Calculated properties

diffusion of the Ru vacancy along the Σ9 (221)[1-10] symmetric tilt grain boundary in CsCl-type RuAl was studied in PBEsol (remark: not checked against measurements), where its E_segr vs the same defect in bulk RuAl (<0 = bound) equals -0.87 eV.
diffusion of the Ru vacancy along the coincidence interface of RuAl(110) with Ti(0001) (near-coincidence match 10:18, rotated through 5.3°, Ti layer strained in plane by -2.2% and -4.2%) was studied in PBEsol (remark: the same calculation in r2SCAN missed its lab check; an idealized interface), where its E_segr vs the same defect in bulk RuAl (<0 = bound) equals -0.18 eV.
Within r²SCAN, diffusion of the Al self-interstitial along the coincidence interface of RuAl(110) with Ti-terminated TiN(111) (domain-matched at 13:21 surface unit cells, 11.3° twist, TiN carrying strains of 1.7% and -1.2%) (remark: this method missed its lab check; an idealized interface; the defect's lowest form includes an antisite, and might come apart) is found to have an E_segr vs the same defect in bulk RuAl (<0 = bound) of -1.47 eV.